Simulation summary

## V4Mo4Cr [I4/mmm], (110) surface, 19.2 Å film
DFT-PBEsol results
work function φ: 4.70 eV

## Cu-Sn compound CuSn<sub>4</sub> [P4/nbm], (100) surface plane, 9.4 Å thick
DFT-PBEsol results
work function φ: 4.29 eV

## Pd-Au-Ag compound PdAu<sub>4</sub>Ag<sub>4</sub> [I4/mmm], (001) surface plane, 8.0 Å thick
optPBE-vdW results
work function φ: 4.87 eV

## OsO<sub>2</sub>Cl<sub>2</sub>, F incorporated on the Cl sublattice (F<sub>Cl</sub>) in a sheet, 1/8 substitution
DFT-HSE06 results
remark: doubtful: this k-mesh is coarse for a metal
work function φ: 7.62 eV

## Sn<sub>3</sub>CuO<sub>4</sub> (tin copper oxide) [Amm2], 2D sheet, 2L
rVV10 results
remark: doubtful
work function φ: 4.70 eV

## Au-Sn compound Au<sub>5</sub>Sn<sub>4</sub> [I4/m], (001) surface plane, 8.1 Å thick
DFT-PBEsol results
work function φ: 4.51 eV

## V<sub>2</sub>MoB<sub>4</sub> (vanadium molybdenum boride) [Immm], (100) surface plane, 4.5 Å thick
DFT-PBEsol results
work function φ: 4.75 eV

## BaPd<sub>2</sub>InGe (barium palladium indium germanide) [P4/nmm], (100) surface plane, 9.0 Å thick
HSEsol results
work function φ: 3.34 eV

## Pt-Ga-Sn compound Pt<sub>4</sub>GaSn [P4/mmm], (101) surface plane, 10.2 Å thick
DFT-r2SCAN results
work function φ: 5.06 eV

## Ti-Rh compound Ti<sub>2</sub>Rh [I4/mmm], (001) surface plane, 4.8 Å thick
r2SCAN+D3(BJ)-ATM results
work function φ: 3.81 eV

## Ni-Au-Zn compound Ni<sub>3</sub>AuZn<sub>2</sub> [P4/mmm], (101) surface plane, 8.0 Å thick
DFT-PBEsol results
work function φ: 4.45 eV

## Pd2AuCuSn4, (10-10) film, about 11 Å thick, with Sb for the outermost Sn
HISS+SOC results
work function φ: 4.86 eV